| crystal | system | theory | remark | segregation energy from a substitutional site in bulk IrAl (negative if bound) (most stable site) [eV] |
|---|---|---|---|---|
| Co substituting for Ir at the Σ3 (111)[1-10] symmetric tilt grain boundary in CsCl-type IrAl | one solute atom per 0.62 nm² | DFT (PBEsol) | not checked against measurements | 0.21 |